{"compound": "K3TaNb2B6O18", "space_group": "Pc", "system": "(010) surface", "method": "r²SCAN", "surface energy [J/m²]": 0.4}
{"compound": "(113)-oriented Mg₈GeSb surface", "space_group": "Pmmm", "method": "r²SCAN+rVV10", "surface energy [J/m²]": 0.7}
{"compound": "(110)-oriented CoGa₄Al surface", "space_group": "I4/mcm", "system": "no spin", "method": "r²SCAN", "surface energy [J/m²]": 1.0}
{"compound": "HgBe2Te3", "space_group": "Imm2", "system": "(100) surface", "method": "r²SCAN", "surface energy [J/m²]": 0.3}
{"compound": "(001)-oriented Rb₂Si₄O₉ surface", "space_group": "P1̄", "method": "r²SCAN", "surface energy [J/m²]": 0.2}
{"compound": "(112̄6)-oriented Ba₃Ir₂O₉ surface", "space_group": "R3̄c", "method": "r²SCAN", "surface energy [J/m²]": 0.7}
{"compound": "ZnAs₂ (zinc diarsenide)", "space_group": "P4₁2₁2", "system": "(111) facet", "method": "r²SCAN+rVV10", "surface energy [J/m²]": 0.7}
{"compound": "(116)-oriented Sn₂Sb surface", "space_group": "I4₁/amd", "method": "r²SCAN+rVV10", "surface energy [J/m²]": 0.6}
{"compound": "SrV₂O₆ (strontium metavanadate)", "space_group": "Pnma", "system": "(010) facet", "method": "r²SCAN", "surface energy [J/m²]": 0.6}
{"compound": "Bi2Br5Cl", "space_group": "Pm", "system": "(11-1) surface", "method": "r²SCAN+rVV10", "surface energy [J/m²]": 0.2}
{"compound": "(110)-oriented VW surface", "space_group": "Pm3̄m", "method": "r²SCAN", "surface energy [J/m²]": 3.1}
{"compound": "(001)-oriented K₂AgAu₂ surface", "space_group": "Immm", "method": "PBEsol", "surface energy [J/m²]": 0.2}
{"compound": "(201)-oriented Bi₄AsO₄Te surface", "space_group": "Cmmm", "method": "r²SCAN", "surface energy [J/m²]": 0.2}
{"compound": "(001)-oriented TlYSe₄ surface", "space_group": "I4/mcm", "method": "r²SCAN+rVV10", "surface energy [J/m²]": 0.3}
{"compound": "HfZrO₄ (hafnium zirconate)", "space_group": "Cmmm", "system": "(010) facet", "method": "r²SCAN", "surface energy [J/m²]": 1.2}
{"compound": "(011)-oriented Y₂BiSe₄ surface", "space_group": "Imma", "method": "r²SCAN", "surface energy [J/m²]": 0.2}
{"compound": "(101̄4)-oriented MgSn₆Ge₇Te₁₄ surface", "space_group": "R3", "method": "r²SCAN+rVV10", "surface energy [J/m²]": 0.4}
{"compound": "(120)-oriented Ta₂Nb₄PtAl surface", "space_group": "Pmmm", "method": "r²SCAN", "surface energy [J/m²]": 2.4}
{"compound": "FeAl4N5", "space_group": "I-4", "system": "(121) surface", "method": "r²SCAN", "remark": "may be polar", "surface energy [J/m²]": 2.6}
{"compound": "(0001)-oriented Al₆MoO₁₂ surface", "space_group": "R3̄", "method": "r²SCAN", "surface energy [J/m²]": 1.2}
{"compound": "(001)-oriented Li₂Cd₃GeTe₃Se₂S surface", "space_group": "P1", "method": "r²SCAN+rVV10", "surface energy [J/m²]": 0.4}
{"compound": "(101̄2)-oriented Ti₂VMoC₄ surface", "space_group": "P6₃/mmc", "method": "r²SCAN", "surface energy [J/m²]": 2.8}
{"compound": "(211)-oriented CoRu₃Ga₄ surface", "space_group": "Im3̄m", "method": "r²SCAN", "surface energy [J/m²]": 2.0}
{"compound": "(110)-oriented wurtzite-derived Mg₂SbN₃ surface", "method": "r²SCAN+rVV10", "surface energy [J/m²]": 1.9}